First-principles data

## NiCu2Al in P2/m
optB86b-vdW results
DOS within ~0.2 eV of EF: 0.440 states/eV per atom
average electron speed at the Fermi level: 5.443 10⁵ m/s

## hcp Pt in P63/mmc
PBEsol results
DOS within ~0.2 eV of EF: 1.859 states/eV per atom
average electron speed at the Fermi level: 3.808 10⁵ m/s

## Ti2MnFe in P4/mmm
vdW-DF-C09 results
DOS within ~0.2 eV of EF: 0.667 states/eV per atom
average electron speed at the Fermi level: 3.871 10⁵ m/s
degree of spin polarisation around EF: -27.94 %
highest spin moment of any atom: 0.591 μ_B

## K2Pb2CS in P3m1
LDA results
DOS within ~0.2 eV of EF: 0.787 states/eV per atom